Calculated properties

[PET-OMAD-S (machine-learned potential)] TiRhPdCu in Pmmm: polycrystalline shear modulus in the Voigt-Reuss-Hill approximation = 88.95 GPa, Young's modulus (Voigt–Reuss–Hill average) = 231.1 GPa, Poisson's ratio (Voigt–Reuss–Hill average) = 0.299, longitudinal sound speed in the polycrystalline material = 5.599 km s⁻¹, isotropic aggregate VS = 2.999 km s⁻¹, Debye temperature ΘD from the average sound velocity = 419.2 K
[DFT (r2SCAN)] La₂AsTe in R3̄m, +0.5% biaxial strain in the (11-20) plane: DOS within ~0.2 eV of EF = 0.443 states/eV per atom, Fermi velocity averaged over the Fermi surface = 5.344 10⁵ m/s, E(ε) − E(0) = 0.575 meV atom⁻¹, average in-plane normal stress (+ tensile, − compressive) = 0.576 GPa
[hybrid DFT (HSE06)] WMoNiAl in F4̄3m: lowest ω_opt(Γ) (< 0 if imaginary) = 161.1 cm^-1
[rMS-RPBEl] ordered Mg₀.₂₅Zn₀.₇₅GeO₃ in C2 (remark: doubtful: it includes the strain energy of another functional's geometry): E_f = -1.56 eV/atom
[DFT (PBEsol)] ScInBiO₂ in I4mm, -2.4% biaxial strain in the (001) plane (remark: without LO-TO splitting): ω_max(Γ) = 587 cm^-1
[DFT (PBEsol)] CsYS2 in R-3m: volume = 28.0 Å3/atom
[PET-OMAD-S (machine-learned potential)] InAl₂PAs₂ in P3m1: bulk modulus B = 66 GPa
[DFT (r2SCAN)] Ni₂GaZn in P6₃/mmc: DOS within ~0.2 eV of EF = 0.520 states/eV per atom
[r2SCAN+D3(BJ)] BaSrCdB₂O₆ in Cm: lowest ω_opt(Γ) (< 0 if imaginary) = 94.67 cm^-1, mean electronic dielectric constant ε∞ = 3.293, polarization-averaged long-wavelength refractive index = 1.815
[DFT (r2SCAN)] ordered Ta₀.₅Nb₁.₅CSb in P3m1: E_f = -0.47 eV/atom
[DFT (PBEsol)] Pd2PtSn in P4/mmm, -4.5% biaxial strain in the (001) plane: DOS within ~0.2 eV of EF = 0.231 states/eV per atom, Fermi velocity averaged over the Fermi surface = 3.287 10⁵ m/s, E(ε) − E(0) = 61.71 meV atom⁻¹, average in-plane normal stress (+ tensile, − compressive) = -15.24 GPa
[DFT (r2SCAN)] rock-salt YN (remark: without LO-TO splitting): ω_max(Γ) = 200 cm^-1
[vdW-DF3-opt1] BaAg₂Ga₃ in P6/mmm: volume = 21.0 Å3/atom
[hybrid DFT (HSE06)] ordered Ba₀.₅Sr₀.₅Al₂S₂Se₂ in C222: mean interatomic distance between strontium and its 8 nearest neighbouring atoms = 3.244 Å
[DFT (r2SCAN)] ordered K₂Sn₀.₅Ge₀.₅SeTe in Pm: average Sn nearest-neighbor distance = 2.578 Å, average Ge nearest-neighbor distance = 2.399 Å
[DFT (r2SCAN)] In₃P₂As in I4̄m2: volume = 26.6 Å3/atom
[DFT (PBEsol)] Cu₅Sn in F4̄3m: volume = 13.2 Å3/atom
[HSE06+BSE] ordered LaCN₂I₀.₅Br₀.₅ in Pm (remark: doubtful): ground-state direct-exciton binding energy = 0.434 eV, n at 589 nm including e–h interaction = 2.355
[DFT (LDA)] Mo₂Ru₂CN in Pm: volume = 11.2 Å3/atom
[HLE16] Mg₂SiGeP₃Bi in P1: me* = 0.19 m0
[hybrid DFT (HSE06)] VNb in Fd3̄m (remark: doubtful: a missing or small moment may come from starting with too little spin, or none): lowest ω_opt(Γ) (< 0 if imaginary) = 174.6 cm^-1
[DFT (LDA)] NaBaAgSnS₄ in I4̄ (remark: doubtful: it includes the strain energy of another functional's geometry): E_f = -1.05 eV/atom
[PBEsol+D3] ordered ZnSe₀.₇₅Te₀.₂₅ in Cm (remark: without LO-TO splitting): ω_max(Γ) = 243 cm^-1
[vdW-DF] MgIr₂In in Fm3̄m: volume = 16.8 Å3/atom